First-principles data

crystal; case; theory; remark; ΔE_sol (free gas → dissolved state, negative if exothermic) [eV]
amorphous Ga2O3; one N2 molecule, at one cell's lowest site, centred 2.36 Å from the nearest atom of the undisturbed glass, closest contact N to O 2.37 Å; rev-vdW-DF2 on r2SCAN+rVV10 geometries; "not checked against measurements; a learned potential made the glass"; 1.01